rhombohedral MgCd<sub>3</sub>SSe<sub>3</sub> [R3m], -1% biaxial strain in the (0001) plane; r²SCAN; strain energy E<sub>s</sub>: 1.530 meV atom⁻¹; mean in-plane stress σ<sub>∥</sub> (positive = tensile): -0.906 GPa
tetragonal Ba<sub>2</sub>HfS<sub>2</sub>Se<sub>2</sub> [I4/mmm], -1.2% biaxial strain in the (001) plane; rVV10+SOC; strain energy E<sub>s</sub>: 3.761 meV atom⁻¹; mean in-plane stress σ<sub>∥</sub> (positive = tensile): -1.771 GPa
orthorhombic Cu<sub>2</sub>InGaSe<sub>2</sub>S<sub>2</sub> [Fmm2], -2.25% uniaxial strain along [010]; r²SCAN; strain energy E<sub>s</sub>: 3.313 meV atom⁻¹; uniaxial stress (+ tensile, − compressive): -2.202 GPa
monoclinic Sr<sub>2</sub>Sb<sub>2</sub>O<sub>2</sub>S<sub>3</sub> [C2/m], +2.4% biaxial strain in the (001) plane; BEEF-vdW; strain energy E<sub>s</sub>: 7.439 meV atom⁻¹; mean in-plane stress σ<sub>∥</sub> (positive = tensile): 2.149 GPa
Ti2WIn [P4/mmm], +3% uniaxial strain along [110], other dimensions held; PET-OMat-S (machine-learned potential); strain energy E<sub>s</sub>: 11.81 meV atom⁻¹; uniaxial stress (+ tensile, − compressive): 6.844 GPa
trigonal Ta<sub>2</sub>TiSi<sub>2</sub>C<sub>5</sub> [P3m1], -1.5% biaxial strain in the (11-20) plane; PET-OMAD-S (machine-learned potential); strain energy E<sub>s</sub>: 6.603 meV atom⁻¹; mean in-plane stress σ<sub>∥</sub> (positive = tensile): -5.709 GPa
L12 MnNi3 [Pm-3m], +2% uniaxial strain along [110], other dimensions held; PET-OMat-S (machine-learned potential); strain energy E<sub>s</sub>: 4.247 meV atom⁻¹; uniaxial stress (+ tensile, − compressive): 5.845 GPa
rhombohedral LiAuH<sub>2</sub> [R-3m], -1% uniaxial strain along [11-20]; vdW-DF2; strain energy E<sub>s</sub>: 0.192 meV atom⁻¹; uniaxial stress (+ tensile, − compressive): -0.346 GPa
trigonal InAlMo<sub>2</sub>O<sub>8</sub> [P-3m1], +0.5% biaxial strain in the (0001) plane; r²SCAN; strain energy E<sub>s</sub>: 0.449 meV atom⁻¹; mean in-plane stress σ<sub>∥</sub> (positive = tensile): 0.888 GPa
Cu2ZnSnS4 [I-4], -4.5% uniaxial strain along [001], other dimensions held; vdW-DF2; strain energy E<sub>s</sub>: 11.41 meV atom⁻¹; uniaxial stress (+ tensile, − compressive): -3.606 GPa
wolframite-type ScNbO4 [P2/c], +2% uniaxial strain along [001]; PBEsol; strain energy E<sub>s</sub>: 2.898 meV atom⁻¹; uniaxial stress (+ tensile, − compressive): 4.071 GPa
trigonal TiSi<sub>4</sub>TaC<sub>6</sub> [P3m1], +1.2% biaxial strain in the (10-10) plane; N12; strain energy E<sub>s</sub>: 4.379 meV atom⁻¹; mean in-plane stress σ<sub>∥</sub> (positive = tensile): 5.382 GPa
alpha-tin monosulfide [Pnma], -1% biaxial strain in the (100) plane; LDA; strain energy E<sub>s</sub>: 1.455 meV atom⁻¹; mean in-plane stress σ<sub>∥</sub> (positive = tensile): -1.038 GPa
orthorhombic MoW<sub>3</sub> [Immm], -2% biaxial strain in the (010) plane; EAM (force field); strain energy E<sub>s</sub>: 22.46 meV atom⁻¹; mean in-plane stress σ<sub>∥</sub> (positive = tensile): -11.76 GPa
cooperite (platinum(II) sulfide), -2.4% biaxial strain in the (110) plane; PBEsol; strain energy E<sub>s</sub>: 9.620 meV atom⁻¹; mean in-plane stress σ<sub>∥</sub> (positive = tensile): -3.416 GPa
rock-salt calcium telluride, -2.4% biaxial strain in the (001) plane; PET-OMat-S (machine-learned potential); strain energy E<sub>s</sub>: 11.98 meV atom⁻¹; mean in-plane stress σ<sub>∥</sub> (positive = tensile): -2.564 GPa
orthorhombic cesium lead bromide, +2.4% uniaxial strain along [100], other dimensions held; PBEsol; strain energy E<sub>s</sub>: 1.138 meV atom⁻¹; uniaxial stress (+ tensile, − compressive): 0.384 GPa
2H-tin disulfide [P-3m1], +1.5% shear strain between [11-20] and [1-100]; rev-vdW-DF2; strain energy E<sub>s</sub>: 0.720 meV atom⁻¹; shear stress τ: 0.665 GPa
PdSiS3 [C2/m], -1.5% uniaxial strain along [010]; rVV10; strain energy E<sub>s</sub>: 1.963 meV atom⁻¹; uniaxial stress (+ tensile, − compressive): -1.960 GPa
BaScSiF [P4/nmm], +0.75% biaxial strain in the (100) plane; r²SCAN; strain energy E<sub>s</sub>: 0.771 meV atom⁻¹; mean in-plane stress σ<sub>∥</sub> (positive = tensile): 0.646 GPa
tetragonal AgMg<sub>2</sub>GaO<sub>4</sub> [I-42m], +1.12% shear strain between [001] and [100]; LDA; strain energy E<sub>s</sub>: 0.267 meV atom⁻¹; shear stress τ: 0.582 GPa
trigonal CdZn<sub>3</sub>Se<sub>3</sub>Te [P3m1], -0.75% uniaxial strain along [11-20]; WC; strain energy E<sub>s</sub>: 0.154 meV atom⁻¹; uniaxial stress (+ tensile, − compressive): -0.329 GPa
monoclinic Na<sub>2</sub>YBiTe<sub>4</sub> [P2/m], +1% biaxial strain in the (100) plane; WC; strain energy E<sub>s</sub>: 0.955 meV atom⁻¹; mean in-plane stress σ<sub>∥</sub> (positive = tensile): 0.465 GPa
monoclinic Li<sub>2</sub>Ba<sub>2</sub>ZrS<sub>5</sub> [C2/m], +1% biaxial strain in the (001) plane; PET-MAD-S 1.6 (machine-learned potential); strain energy E<sub>s</sub>: 1.360 meV atom⁻¹; mean in-plane stress σ<sub>∥</sub> (positive = tensile): 0.917 GPa